{"formula": "Al_In-H complex near the a-Al2O3/a-In3GaZn2O8 interface", "case": "a-Al2O3 side of interface 1, d = 0.1 Å", "xc": "HSE06 hybrid DFT", "remark": "one site in one model; its depth differs with its charge; this method missed its lab check", "isotropic O-17 hyperfine coupling of the atom with the most spin (charge state +2) [MHz]": -44.8}
{"formula": "near-interface Ga_Hf in an a-HfO2/a-InGaZn4O7 stack", "case": "0.7 Å deep in the a-HfO2 layer measured from interface 1, bonded to 5 O", "xc": "HSE06 hybrid DFT", "remark": "one site in one model; this method missed its lab check", "isotropic O-17 hyperfine coupling of the atom with the most spin (charge state 0) [MHz]": -38.8}
{"formula": "interstitial O near the interface of amorphous SiO2 on amorphous InGaZnO4", "case": "6.2 Å into the amorphous InGaZnO4 from interface 2, bonded to 1 In + 1 O + 1 Zn at charge +2, bonded to 2 Ga + 1 In + 1 Zn at charge -2", "xc": "HSE06 hybrid DFT", "remark": "one site in one model; this method missed its lab check", "isotropic O-17 hyperfine coupling of the atom with the most spin (charge state +1) [MHz]": -50.2}
{"formula": "an O vacancy with added 2 Cl near the interface of amorphous HfO2 on amorphous In2O3", "case": "0.6 Å into the amorphous In2O3 from interface 1", "xc": "HSE06 hybrid DFT", "remark": "one site in one model; this method missed its lab check", "isotropic O-17 hyperfine coupling of the atom with the most spin (charge state +1) [MHz]": -52.5}
{"formula": "O dangling bond on an O with a single Al neighbor near the interface of amorphous Al2O3 on single-layer WSe2", "case": "a-Al2O3 side of interface 2, d = 1.0 Å", "xc": "HSE06+D3(BJ)", "remark": "one site in one model; this method missed its lab check", "isotropic O-17 hyperfine coupling of the atom with the most spin (charge state 0) [MHz]": -51.8}
{"formula": "Ga vacancy with added 2 H near the interface of amorphous HfO2 on amorphous InGa3Zn2O8", "case": "a-InGa3Zn2O8 side of interface 1, d = 3.0 Å", "xc": "HSE06 hybrid DFT", "remark": "one site in one model; this method missed its lab check", "isotropic O-17 hyperfine coupling of the atom with the most spin (charge state 0) [MHz]": -47.2}
{"formula": "oxygen vacancy with incorporated sulfur near the interface between amorphous Al2O3 and the amorphous InGaZnO4 beneath it", "case": "a-InGaZnO4 side of interface 1, d = 6.4 Å", "xc": "HSE06 hybrid DFT", "remark": "one site in one model; its depth differs with its charge; this method missed its lab check", "isotropic O-17 hyperfine coupling of the atom with the most spin (charge state +1) [MHz]": -160.5}